DFT results

When the reaction Si-O + HBr → Si-Br + H-O of one molecule with one Si-O bond in amorphous phase of SiO2 (min. found across such bonds) is calculated with r2SCAN+rVV10 (remark: this method missed its lab check on reaction energies; a learned potential made the glass), the energy change on reaction, starting from the free gas and the gas-free glass (negative when favoured) is -0.32 eV.
We ran r²SCAN on a Zn atom (bonded to 4 O; 3.28 Å from the defect) at an O vacancy holding two H (charge 0; as two H on metals; the missing O was bonded to 1 Ga and 2 Zn; nearest metals Zn at 1.5 Å, Zn at 2.7 Å, Zn at 2.8 Å, Zn at 3.5 Å and Ga at 3.5 Å) in InGaZnO4 (amorphous) (remark: not checked against measurements; a learned potential made the glass; the structure isn't a minimum in HSE06; includes a lasting rearrangement of the glass; with the core hole its sign may differ) and found that its initial-state Zn 1s core-level binding energy shift relative to the Zn average in the defect-free film is 0.02 eV and its Zn 1s binding energy shift without final-state effects, relative to the same atom in the absence of the defect is -0.25 eV.